First-principles data

| compound | symmetry | system | method | remark | result |
|---|---|---|---|---|---|
| Fe2Ni3Pt5 | C2/m, no. 12 | +2% [010] uniaxial strain | GGA-PBEsol | - | mean density of states in a window of roughly ±0.2 eV centred on EF 1.043 states/eV per atom; spin polarisation of the electronic states near the Fermi level -37.79 %; max. atomic spin moment ms 2.944 μB; E_strain 2.193 meV atom⁻¹; stress along the uniaxial loading direction (positive for tension) 2.808 GPa |
| Ir2MgSc4 | R-3m, no. 166 | - | r²SCAN | - | mean density of states in a window of roughly ±0.2 eV centred on EF 0.824 states/eV per atom |
| C5HfNb2Si2 | R3m, no. 160 | - | optPBE-vdW | doubtful: the average over energy may be far from the value at the Fermi level itself, and can even change the other way | mean density of states in a window of roughly ±0.2 eV centred on EF 0.387 states/eV per atom |
| MgNdNi2P2 | P-3m1, no. 164 | - | HSE | - | mean density of states in a window of roughly ±0.2 eV centred on EF 0.316 states/eV per atom; spin polarisation of the electronic states near the Fermi level -2.85 %; max. atomic spin moment ms 3.019 μB |
| PdAu6Al | I4/mmm | - | LDA (VWN) | - | mean density of states in a window of roughly ±0.2 eV centred on EF 0.303 states/eV per atom |
| Nb5MoSn2 | P-4m2 | -1% biaxial strain in the (001) plane | WC | - | mean density of states in a window of roughly ±0.2 eV centred on EF 1.060 states/eV per atom |
| RuV2 | P-3m1, no. 164 | - | r²SCAN | - | mean density of states in a window of roughly ±0.2 eV centred on EF 0.522 states/eV per atom; polycrystalline shear modulus in the Voigt-Reuss-Hill approximation 115.6 GPa; polycrystalline Young's modulus (Hill) 301.0 GPa; C11 398.5 GPa; C12 171.1 GPa; C13 191.5 GPa |
| InNi2Pd | P4/mmm, no. 123 | - | r²SCAN | - | mean density of states in a window of roughly ±0.2 eV centred on EF 0.735 states/eV per atom; average electron speed at the Fermi level 3.029 10⁵ m/s; spin polarisation of the electronic states near the Fermi level -67.23 %; max. atomic spin moment ms 0.429 μB |